DFT results

Q: What does r2SCAN meta-GGA give for the Y-Cu compound Y2Cu3 in #63?
A: The modulus of rigidity is 18.1 GPa, the tensile modulus is 50.4 GPa, the Poisson ratio (ν) is 0.39, the ρ_calc is 6.24 g/cm^3, the bulk modulus is 75.6 GPa and the universal anisotropy index (5G_V/G_R + K_V/K_R − 6) is 0.23.

Task: estimate the r²SCAN+U result for CaCo2F6 (calcium cobalt fluoride) in #162.
Answer: modulus of rigidity 31.0 GPa, tensile modulus 82.7 GPa, Poisson ratio (ν) 0.33, ρ_calc 3.83 g/cm^3, bulk modulus 80.6 GPa and universal anisotropy index (5G_V/G_R + K_V/K_R − 6) 1.0

Task: estimate the r2SCAN meta-GGA result for Ta3PdAl2C (tantalum palladium aluminum carbide) in #227.
Answer: modulus of rigidity 144 GPa, tensile modulus 354 GPa, Poisson ratio (ν) 0.23, ρ_calc 11.7 g/cm^3, bulk modulus 216 GPa and universal anisotropy index (5G_V/G_R + K_V/K_R − 6) 0.02

Task: estimate the r2SCAN meta-GGA result for KYbS2 (potassium ytterbium sulfide) in #166.
Answer: modulus of rigidity 28.4 GPa, tensile modulus 70.4 GPa, Poisson ratio (ν) 0.24, ρ_calc 4.54 g/cm^3, bulk modulus 45.1 GPa and universal anisotropy index (5G_V/G_R + K_V/K_R − 6) 0.54

Task: estimate the r2SCAN meta-GGA result for Ca2Pd3 in Immm.
Answer: modulus of rigidity 27.5 GPa, tensile modulus 74.0 GPa, Poisson ratio (ν) 0.34, ρ_calc 6.33 g/cm^3, bulk modulus 77.0 GPa and universal anisotropy index (5G_V/G_R + K_V/K_R − 6) 1.3

Task: estimate the r2SCAN meta-GGA result for spinel Y2MgS4 in #227.
Answer: modulus of rigidity 26.7 GPa, tensile modulus 70.6 GPa, Poisson ratio (ν) 0.32, ρ_calc 3.17 g/cm^3, bulk modulus 66.6 GPa and universal anisotropy index (5G_V/G_R + K_V/K_R − 6) 0.32
In the lab, Y2MgS4 (α, Yb3S4 type, Pnma) shows a density of 3.64 g/cm³ (low-temperature modification, X-ray).

Q: What does r2SCAN meta-GGA give for CrSn2Se4 (chromium tin selenide) in #55?
A: The modulus of rigidity is 10.9 GPa, the tensile modulus is 27.4 GPa, the Poisson ratio (ν) is 0.26, the ρ_calc is 5.61 g/cm^3, the bulk modulus is 15.6 GPa and the universal anisotropy index (5G_V/G_R + K_V/K_R − 6) is 5.0.

Q: What does r2SCAN meta-GGA give for YCoNiSi2 (yttrium cobalt nickel silicide) in #119?
A: The modulus of rigidity is 94.9 GPa, the tensile modulus is 233 GPa, the Poisson ratio (ν) is 0.23, the ρ_calc is 5.90 g/cm^3, the bulk modulus is 144 GPa and the universal anisotropy index (5G_V/G_R + K_V/K_R − 6) is 0.09.